optB88-vdW on rev-vdW-DF2 geometries gives an ordered monolayer of the alkene C8H3F5 (Si-H* + R-CH=CH2 → Si-CH2CH2R*, R = pentafluorophenyl) on Si(111), with one H on each top Si atom (remark: this kind of calculation missed its lab check) a packing density with the lowest energy per molecule (out of 2.61, 3.13 and 3.91) of 3.91 molecules/nm².

r2SCAN gives an O atom (bonded to 2 In and 1 Ga at 2.04 to 2.22 Å) in amorphous In-Ga oxide (In:Ga = 3:1) (defect-free, quenched sample 8) (remark: such values missed their lab check; a learned potential made the glass) a quadrupole coupling C_Q of ¹⁷O of 5.04 MHz and a field-gradient asymmetry η of 0.19.

r2SCAN+rVV10 on rev-vdW-DF2 geometries gives an ordered monolayer of the sulfonic acid C4H10O3S (R-SO3H → RSO3* + H*, R = butyl, H* on a surface anion) on bare tetragonal SrTiO3(001), SrO-ended (4.95 molecules per nm², 3 per cell) (remark: this kind of calculation missed its lab check; such changes were mostly too negative) a change in work function on coating (the step in the vacuum level, with no band bending) of 2.15 eV.

optB86b-vdW on r2SCAN geometries predicts that Li migration by the vacancy mechanism in ZrSi2 (Cmcm) (on Si's site, paired with a vacancy of Si, axes c < a < b, rich limits set by the pure elements or spontaneous vacancies, ignoring other compounds) (remark: the same calculation in r2SCAN missed its lab check; diffusion in real samples may be far faster) has an activation energy of diffusion with equilibrium vacancies (Zr-rich) of 1.25 eV and an activation energy of diffusion with equilibrium vacancies (Si-rich) of 2.26 eV.

harmonic transition-state theory on rev-vdW-DF2 predicts that Si2H6* → SiH3SiH2* + H* on Si-terminated PtSi(011) (b < a < c) with 17.7 Pt nm⁻² preadsorbed (1.58 nm² cell) (remark: this method missed its lab check on clean surfaces' barriers; a pose with a barely broken bond is lower; an adsorbed state may be short-lived; no saddle, as the path falls straight to the products; may be too fast, as any rise to the separated fragments isn't counted; a reactant or product has no intact minimum) has a log10 of the backward rate constant in s⁻¹ (300 °C, per site at unit coverages) of 0.1.

HISS gives an O vacancy with added N near the interface of HfO2/SiO2 on Si0.75Ge0.25(001) strained to Si (0.1 Å into the amorphous SiO2 from interface 1, the upper (001) face of Si0.75Ge0.25 against SiO2) (remark: one site in one model; one charge is only metastable; the same calculation in HSE06 missed its lab check) a transition level above valence band of Si0.75Ge0.25 (+1/0) of -0.32 eV.

r2SCAN predicts that an O atom (bonded to 2 In, 1 Ga and 1 Zn; 2.85 Å from the defect) at an O vacancy with two H 3.6 and 3.9 Å away (charge +2; as one H on metal and a hydroxyl; the missing O was bonded to 1 In and 3 Zn; the metals nearest to the vacant site are Zn at 1.7 Å, Zn at 2.2 Å, Zn at 2.2 Å, In at 2.5 Å and Zn at 3.0 Å) in amorphous indium gallium zinc oxide with an atomic ratio of In:Ga:Zn = 2:1:3 (remark: not checked against measurements; a learned potential made the glass; without the cell's charged background, about 0.2 eV higher per unit of positive charge; with the core hole its sign may differ) has an initial-state O 1s binding-energy shift (relative to its element's mean in the defect-free film) of 0.69 eV and an initial-state O 1s binding-energy shift (relative to the same atom without the defect) of -0.09 eV.

r2SCAN+rVV10 + transition-state theory with a kT/h prefactor gives an O dangling bond with one Si backbond close to the interface of SiO2 on Si(110) (5.7 Å into the amorphous SiO2 from interface 1, total charge 0, reaction: O-H + H′2 → O-H′ + HH′) (remark: one path at one site in one model; the same calculation in HSE06 missed its lab check) a log10 of the zero-point-corrected forward rate per second (at 125 °C) of -20.9, a log10 of the zero-point-corrected forward rate per second (at 400 °C) of -6.9, a log10 of the zero-point-corrected reverse rate per second (at 125 °C) of -21.0 and a log10 of the zero-point-corrected reverse rate per second (at 400 °C) of -6.9.

r2SCAN molecular dynamics gives one impact of a neutral 50 eV Kr atom on fluorinated monoclinic HfO2(-111), with 18.3 F per nm² (incident along the normal, aimed at a point 0.1 Å from the highest Hf atom, on a line that passes 0.54 Å from F 1.8 Å above the top and 0.10 Å from Hf at the top, slab at 0 K, depths below the host's highest atom, negative above it) (remark: one trajectory, not a mean) a kinetic energy of the projectile (at 1.2 fs) of 50.01 eV, a kinetic energy of the projectile (at 7.3 fs) of 49.85 eV, a kinetic energy of the projectile (at 13.4 fs) of 48.01 eV, a kinetic energy of the projectile (at 19.8 fs) of 38.04 eV, a kinetic energy of the projectile (at 27.6 fs) of 23.32 eV and a kinetic energy of the projectile (at 36.5 fs) of 16.27 eV.

HSE06 predicts that the Zn–N complex (Zn_Sn–N_O) in cassiterite (SnO2) (charge -2, spin 1/2, about C2v symmetry, nucleus: Sn with 5 O at 2.07 to 2.10 Å and 1 N at 2.08 Å, 2.08 Å from the atom with the most spin, mean of 2 alike) (remark: the isotropic part lacks core polarization) has a principal ¹¹⁹Sn hyperfine value (smallest in size) of 508 MHz, a principal ¹¹⁹Sn hyperfine value (middle in size) of 516 MHz and a principal ¹¹⁹Sn hyperfine value (largest in size) of 544 MHz.

r2SCAN+rVV10 predicts that the band of the bend of CH bonded to two C and Ru (mixed with the C-C stretch of CH bonded to two C and Ru; the 4th highest in wavenumber of 6 such; 2 modes per cell) at the reacting site after the step RuCp2 → Ru(C5H5)* + C5H5* on clean Al(111) surface (1.1 nm² cell) (remark: the product may have lower forms) has a share of the named motion in the band of 50 %.

HSE06-D3(BJ)//r2SCAN+rVV10 gives the reaction O-Hf(OiPr)3* → O-Hf(OH)(OiPr)2* + MeCH=CH2 (alkene elimination; following O-H* + Hf(OiPr)4 → O-Hf(OiPr)3* + iPrOH; the grafted Hf is bonded to one O and one OH of the surface) on α-cristobalite SiO2(101) surface with 4.9 single silanol groups/nm² (1.63 nm² cell) a theoretical gap of the thin slab with its surface states (before the step) of 6.13 eV, a highest occupied level of the slab (before the step, relative to vacuum) of -7.28 eV, a lowest unoccupied level of the slab (before the step, relative to vacuum) of -1.15 eV, a theoretical gap of the thin slab with its surface states (after the step, with any gaseous product gone) of 5.95 eV, a highest occupied level of the slab (after the step, with any gaseous product gone, relative to vacuum) of -7.20 eV and a lowest unoccupied level of the slab (after the step, with any gaseous product gone, relative to vacuum) of -1.24 eV.

HSE06 gives V_O defect in amorphous In-Sn-Zn oxide, In/Sn/Zn = 3/1/2 (remark: a learned potential made the glass; not checked against measurements) a standard deviation over sites of the lowest single-hop barrier (charge +2, the vacancy moves) of 0.32 eV.

ωB97M-V//ωB97X-D3(BJ) gives the gas-phase ligand exchange RuOF4 + TiCl4 → RuOClF3 + TiCl3F (remark: not checked against measurements) a reaction enthalpy at 298 K of -64.3 kJ/mol, a Gibbs energy of reaction at 100 °C and 1 bar of -72.9 kJ/mol, a Gibbs energy of reaction at 200 °C and 1 bar of -75.4 kJ/mol, a Gibbs energy of reaction at 300 °C and 1 bar of -77.9 kJ/mol and a Gibbs energy of reaction at 400 °C and 1 bar of -80.4 kJ/mol.

PBE0-D3(BJ) on r2SCAN+rVV10 geometries predicts that the reaction W-O + H2 → W-H + H-O of one molecule with one W-O bond in amorphous WO3 (at one 1.69 Å bond picked as typical, with the attacked W bonded to 5 O, and the leaving O to 1 W) (remark: the same calculation in r2SCAN+rVV10 missed its lab check on reaction energies; a learned potential made the glass; its cells are open ones, with large voids; the search is unsure in glasses with a metal; reducing the cations instead may be far more favourable; the attacked bond doesn't fully break) has a reaction energy (from the free gas and the empty glass, negative if favourable) of 0.95 eV.

rev-vdW-DF2 gives Mg_Si defect 2.3 Å beneath the Mo/Si-terminated tetragonal MoSi2(110) surface a height of Mg above the clean surface's top atoms of -2.24 Å, a displacement of Mg from the lattice site of 0.05 Å, a distance from Mg to the nearest Si of 2.58 Å, a distance from Mg to the nearest Mo of 2.68 Å, a Bader charge of Mg of 1.48 e and a largest displacement of a host atom of 0.19 Å.

r2SCAN ΔSCF on r2SCAN+rVV10 geometries predicts that a surface Co atom (bonded to 7 Si, and to Mo of the adsorbate; 0.8 Å below the adsorbate-free surface's top heavy atom) beside intact adsorbed MoOCl4 on clean CoSi2(111) surface with Si–Co–Si trilayer termination (coverage 0.91 per nm²) (remark: its lab check passed, but had no case like this; partly dissociated, with a bond stretched by over 18%; at best metastable, as a reacted form is lower) has a core-level Co 2p3/2 binding-energy shift (relative to the substrate's own line) of -0.13 eV, an initial-state part of the Co 2p3/2 shift (relative to the substrate's own line) of -0.09 eV and a final-state (screening) part of the Co 2p3/2 shift (relative to the substrate's own line) of -0.04 eV.

transition-state theory with Eckart tunneling on PW6B95-D3(BJ)//ωB97X-D3(BJ) predicts that the homogeneous gas reaction in which TiHBr3 and SiH4 swap ligands to yield TiH2Br2 and SiH3Br (remark: not checked against measurements) has a log10 of the rate constant in cm³ molecule⁻¹ s⁻¹ (100 °C, high-pressure limit) of -25.7, a log10 of the rate constant in cm³ molecule⁻¹ s⁻¹ (200 °C, high-pressure limit) of -23.0, a log10 of the rate constant in cm³ molecule⁻¹ s⁻¹ (300 °C, high-pressure limit) of -21.2 and a log10 of the rate constant in cm³ molecule⁻¹ s⁻¹ (400 °C, high-pressure limit) of -19.9.

PBEsol ΔSCF on r2SCAN+rVV10 geometries gives a C atom (in C5H15N2Sn; bonded to 3 H and N; one of 4 alike) of the adsorbed product of the step O-H* + SnMe(NMe2)3 → O-SnMe(NMe2)2* + HNMe2 on hydroxylated wurtzite ZnO(0001) (5.6 bridging OH/nm²) (coverage 0.92 per nm²) (remark: not checked against measurements; the slab has an unscreened polarization field; the product may have lower forms) a core-level C 1s binding-energy shift (relative to C bonded to 3 H and N in gaseous SnMe(NMe2)3) of -1.97 eV.

r2SCAN on r2SCAN+rVV10 geometries gives a Si atom (bonded to N and 3 C) of intact adsorbed trimethyl(pyrrolidino)silane on clean Cu(111) surface (coverage 0.67 per nm²) a Bader charge of Si (ground state) of 2.85 e, a Bader charge of Si (with the core hole, counting its charge) of 2.09 e and an adsorbate's gain of Bader electrons with the core hole (which overstates the charge transfer) of 0.31.

r2SCAN-D4/SMD//B3LYP-D4 predicts that water-induced Zn–Te bond scission in aqueous Zn(OH)(H2O)2-TeH (a molecular model of ZnTe) (3 further explicit waters, in pure water, hydrolysis) (remark: this method missed its lab check; the vibrations don't confirm a saddle; the metal has fewer neighbors than in many solids, so may react far more easily than its film; the metal may hold too few waters; ωB97M-V's barriers on metals are below measured ones) has a Gibbs energy barrier at 25 °C (largest rise from the reactants or any minimum reached first) of 50.8 kJ/mol and a log10 of the Eyring rate per bond in s⁻¹ (25 °C, in pure water) of 3.9.

harmonic transition-state theory on optB88-vdW//rev-vdW-DF2 predicts that the reaction Mo(PhEt)2* → Mo(PhEt)* + PhEt* on Mo(110) precovered with 4.6 H per nm² (1.75 nm² cell, PhEt: ethylbenzene) (remark: the same calculation in rev-vdW-DF2 missed its lab check on clean surfaces' barriers; the path may rise further; only an estimate, as no saddle converged; may be too fast, as any rise to the separated fragments isn't counted) has a log10 of the forward rate constant in s⁻¹ (200 °C) of -0.8, a log10 of the forward rate constant in s⁻¹ (300 °C) of 1.5 and a log10 of the forward rate constant in s⁻¹ (400 °C) of 3.0.

r2SCAN+rVV10 gives the reaction Hf-O + NH3 → Hf-NH2 + H-O of one molecule with one Hf-O bond in non-crystalline HfAl2O5 (at one 1.95 Å bond picked for a low transition state, with the attacked Hf bonded to 6 O, and the leaving O to 1 Al and 1 Hf at an angle of 161° to the bond) (remark: a learned potential made the glass) a theoretical gap of the cell at Γ (before the molecule comes) of 4.72 eV and a theoretical gap of the cell at Γ (with the molecule beside it, before it reacts) of 4.49 eV.

rev-vdW-DF2 gives the reaction HfCpCl* → Hf(Cp)* + Cl* on Hf/N-terminated HfN(100) (remark: this method puts whole depositions too far uphill) a reaction energy (each species adsorbed separately) of 0.79 eV.

r2SCAN gives bulk GaP (F-43m) in which Si substitutes for 6.25% of the P (N_Si = 1.5×10²¹ cm⁻³) (periodic array of neutral dopants, at the undoped r2SCAN lattice, no spin-orbit coupling) (remark: the same calculation in HSE06 missed its lab check; the mass is rough, as the band is strongly mixed) an optical effective mass of the holes of 0.473 m_e and a unscreened plasma energy of 2.12 eV.

ωB97X-D3(BJ) gives the transition state of the gas-phase ligand exchange Pt(CH3)2(cod) + GeH4 → PtH(CH3)(cod) + GeH3CH3 (singlet path, step 1 of 2; cod: 1,5-cyclooctadiene) a magnitude of the imaginary frequency of 75 cm-1, a Pt-Ge distance (additional bond between the two reactants) of 2.71 Å, a Pt-Ge Mayer bond order (additional bond between the two reactants) of 0.36 and a total Hirshfeld charge on the first reactant's atoms of 0.03 e.

G0W0@ωB97X-D3(BJ)//ωB97X-D3(BJ) predicts that gaseous SiF(NMe2)3 (name: tris(dimethylamino)fluorosilane) has a binding energy of occupied level 13 (counted from the highest, with levels of like energy grouped) of 17.7 eV.

ωB97X-D3(BJ) gives the gas-phase proton-transfer reaction RuH2Cl2 + H2 → RuH3Cl + HCl a Ru-Cl distance (reacting bond in the first reactant) of 2.19 Å, a Ru-Cl Mayer bond order (reacting bond in the first reactant) of 1.07, a Hirshfeld charge on the Ru in the first reactant of 0.44 e, a H-H distance (reacting bond in the second reactant) of 0.76 Å and a H-H Mayer bond order (reacting bond in the second reactant) of 1.00.

r2SCAN gives an O atom (bonded to 2 In and 1 Zn; 2.97 Å from the defect) at an O vacancy holding one H (charge -1; as H on metal; the missing O was bonded to 1 In, 2 Ga and 1 Zn; nearest metals Zn at 1.9 Å, Ga at 1.9 Å, In at 2.5 Å, Ga at 2.9 Å and Ga at 3.1 Å) in amorphous InGaZnO4 (a-InGaZnO4) (remark: such values missed their lab check; a learned potential made the glass; it may ionize in a larger cell; metals trap two of the electrons, and in HSE06 such forms are almost never as stable as charge +1; includes a lasting rearrangement of the glass) a quadrupole coupling C_Q of ¹⁷O of 4.98 MHz and a field-gradient asymmetry η of 0.41.

r2SCAN ΔSCF on r2SCAN+rVV10 geometries predicts that an F atom (bonded to H, and to Zr of the surface; donating an H bond to O) of intact adsorbed HF on hydroxylated monoclinic ZrO2(-111) surface (4.5 bridging OH/nm²) (coverage 0.75 per nm²) (remark: not checked against measurements; at best metastable, as a reacted form is lower) has a core-level F 1s binding-energy shift (relative to F bonded to H in gaseous HF) of -4.05 eV, an initial-state part of the F 1s shift (relative to F bonded to H in gaseous HF) of -0.78 eV and a final-state (screening) part of the F 1s shift (relative to F bonded to H in gaseous HF) of -3.27 eV.

PW6B95-D3(BJ)//ωB97X-D3(BJ) predicts that the gas-phase oxidative addition Mo(C6H6)(CO)2 + HCl → MoH(C6H6)Cl(CO)2 (remark: the same calculation in ωB97M-V missed its lab check on transition metals' reaction enthalpies; the path may end in a higher isomer of the product) has a reaction enthalpy at 298 K of -146.6 kJ/mol.

r2SCAN+rVV10 on rescaled rev-vdW-DF2 geometries predicts that an atomic N adlayer on the Si/Ti-terminated Ti5Si3(0001) surface (10.4 N atoms/nm²) (remark: the same calculation in rev-vdW-DF2 missed its lab check on pure metals; the slab may have a lower magnetic state; metastable, as a structure with one of the layer's atoms under the surface lies lower) has a mean adsorption energy per N atom (N taken from gaseous NH3 minus 3/2 H2, negative if exothermic) of -0.27 eV.